Simulation summary

thermal ALD of TaN on N-terminated ε-TaN(10-11) from TaF5, then NH3, then H2, doses: 10 Pa for 2 s then 100 Pa for 10 s then 100 Pa for 10 s, with 5 s purges / a mean-field microkinetic model on r2SCAN+rVV10//rev-vdW-DF2 (worse than guessing on published processes) (remark: this model missed its lab check; the model lacks some of a nitride's states, so a lack of growth may be false; self-limited growth; the amount may depend on the film's assumed reach) / net areal density of N atoms added per cycle at 400 °C 0.33 atoms/nm² / net areal density of Ta atoms added per cycle at 400 °C 0.33 atoms/nm²